Computed values

| Formula | Space group | Method | abs(CQ) for Zr [MHz] | Highest pure quadrupole resonance frequency of zirconium [MHz] |
|---|---|---|---|---|
| rhombohedral Rb6ZrF12 | R-3, rhombohedral | DFT-r2SCAN | 18.3 | 5.49 |